Simulation summary

r2SCAN meta-GGA predicts that monoclinic MnV4S8 in C2/m has an electron density of states mass of 10 m_e, an effective density of conduction states at 300 K of 8.1e+20 per cm³, a distance to the next conduction band of its spin of 0.07 eV, a hole mass of 6.2 m_e, a hole density of states mass of 6.6 m_e and an effective density of valence states at 300 K of 4.2e+20 per cm³.
r2SCAN meta-GGA gives RbAg2HfF8 in C2/m an electron density of states mass of 8.8 m_e, an effective density of conduction states at 300 K of 6.6e+20 per cm³, a distance to the next conduction band of its spin of 3.26 eV, a distance to the conduction bottom of the other spin of 3.21 eV, a hole mass of 8.5 m_e and a hole density of states mass of 5.3 m_e.
r2SCAN meta-GGA gives orthorhombic NaHgPO4 in Cmcm an electron density of states mass of 0.44 m_e, an effective density of conduction states at 300 K of 7.3e+18 per cm³, a distance to the next conduction band of 1.47 eV, a hole mass of 2.7 m_e, a hole density of states mass of 7.6 m_e and an effective density of valence states at 300 K of 5.2e+20 per cm³.
r2SCAN+rVV10 predicts that monoclinic K2Pu2ZrSe6 in C2/m has an electron density of states mass of 3.1 m_e, an effective density of conduction states at 300 K of 1.4e+20 per cm³, a distance to the next conduction band of its spin of 0.03 eV, a distance to the conduction bottom of the other spin of 0.47 eV, a hole mass of 0.62 m_e and a hole density of states mass of 0.73 m_e.
r2SCAN meta-GGA gives CaNb2N4 in Cmcm an electron density of states mass of 0.68 m_e, an effective density of conduction states at 300 K of 1.4e+19 per cm³, a distance to the next conduction band of 0.50 eV, a hole mass of 0.55 m_e, a hole density of states mass of 0.52 m_e and an effective density of valence states at 300 K of 9.4e+18 per cm³.
r2SCAN+U predicts that orthorhombic Sr2Cu2FeAlO7 in Ima2 has an electron density of states mass of 9.8 m_e, an effective density of conduction states at 300 K of 7.7e+20 per cm³, a distance to the next conduction band of its spin of 0.00 eV, a hole mass of 4.3 m_e, a hole density of states mass of 8.5 m_e and an effective density of valence states at 300 K of 6.2e+20 per cm³.
r2SCAN meta-GGA predicts that monoclinic FePTe in P2_1/c has an electron density of states mass of 4.3 m_e, an effective density of conduction states at 300 K of 2.2e+20 per cm³, a distance to the next conduction band of 0.00 eV, a hole mass of 2.0 m_e, a hole density of states mass of 2.7 m_e and an effective density of valence states at 300 K of 1.1e+20 per cm³.
r2SCAN+rVV10 gives monoclinic Rb2UTe2Se in C2/m an electron density of states mass of 11 m_e, an effective density of conduction states at 300 K of 9.6e+20 per cm³, a distance to the next conduction band of its spin of 0.00 eV, a hole mass of 10 m_e, a hole density of states mass of 10 m_e and an effective density of valence states at 300 K of 8.1e+20 per cm³.